DFT results

[MACE-MPA-0 (machine-learned potential)] monoclinic CdSnO3 (cadmium tin oxide) [C2/m], (100)-plane biaxial strain: -1.6%: energy relative to the unstrained structure = 3.144 meV per atom, mean in-plane stress (negative in compression) = -2.309 GPa